* YSI [#59]: r²SCAN+rVV10 average in-plane hole effective mass 1.25 mₑ